Computed values

Task: estimate the TASK result for near-interfacial V_O defect with one N atom added, a-Al2O3 on a-InGaZnO4 (2.0 Å into the amorphous Al2O3 from interface 1) (remark: one site in one model; the glass itself may hold the carrier; includes a wider rearrangement of the stack; the same calculation in HSE06 missed its lab check).
Answer: (+2/-1) charge transition level above the VBM of amorphous InGaZnO4 0.71 eV

Task: estimate the r²SCAN result for Ir on Ti's site in rutile TiO2 in P42/mnm (remark: the spin is unsure).
Answer: number of unpaired electrons per defect of charge +2 3, number of unpaired electrons per defect of charge +1 2, number of unpaired electrons per defect of charge 0 1, number of unpaired electrons per defect of charge -1 0.0, local magnetic moment on the Ir atom in charge state +2, within its PAW sphere 1.50 Bohr magnetons and local magnetic moment on the Ir atom in charge state +1, within its PAW sphere 1.10 Bohr magnetons